{"formula": "ordered Ta0.5Nb0.5C", "sg": "P-6m2, #187", "xc": "DFT (PBE)", "ΔHf [eV atom⁻¹]": -0.2}
{"formula": "NbTa2CN2", "sg": "Amm2, #38", "xc": "DFT (PBE)", "ΔHf [eV atom⁻¹]": -0.9}
{"formula": "PtSnS4", "case": "freestanding sheet", "xc": "DFT (PBE)", "conduction band minimum below the vacuum level [eV]": 4.8}
{"formula": "ordered Hf0.75Zr0.25S2", "sg": "P2/m, #10", "case": "freestanding sheet, 2L", "xc": "rev-vdW-DF2", "ionization potential [eV]": 6.6}
{"formula": "NbW2CN2", "sg": "C2", "xc": "PET-OMAD-S (machine-learned potential)", "ΔHf [eV atom⁻¹]": -0.6}
{"formula": "Zn2MgCd3O6(10-10) slab", "sg": "P31m, #157", "case": "5.1 Å thick film", "xc": "DFT (PBEsol)", "surface energy γ [J/m2]": 0.8}
{"formula": "SnPb2S3", "sg": "Immm", "case": "(100) surface, 8.3 Å film", "xc": "DFT-LDA", "computed minimum direct band gap [eV]": 1.010}
{"formula": "Zr3Se2S4", "sg": "P-1, #2", "case": "freestanding sheet, 2L", "xc": "HSE06@PBE", "ionization potential [eV]": 6.6}
{"formula": "MgLa2TiO6", "sg": "P21/c", "case": "(010) surface, 11.1 Å film", "xc": "SevenNet-0 (machine-learned potential)", "surface energy γ [J/m2]": 1.0}
{"formula": "NiWO4 (nickel tungstate)", "sg": "P2/c, #13", "case": "neutral W-on-Ni antisite, 24-atom supercell", "xc": "hybrid DFT (HSE06)", "remark": "not the ground state", "computed largest gap near EF [eV]": 2.010, "computed HOMO-LUMO gap [eV]": 0.000, "M_tot per cell [μ_B]": 8, "largest on-site spin moment [μ_B]": 2.217, "measured": "undoped NiWO4 (wolframite, P2/c): band gap 2.97 eV"}
{"formula": "ordered HgS0.5Se0.5(11-20) slab", "sg": "P3m1, #156", "case": "6.5 Å thick film", "xc": "HSEsol", "computed bandgap energy [eV]": 1.9}
{"formula": "BiOBr (bismuth oxybromide)", "sg": "Pnma, #62", "xc": "HSE06@PBE", "computed bandgap energy [eV]": 3.6, "measured": "BiOBr (P4/nmm): band gap 2.75 eV (indirect)"}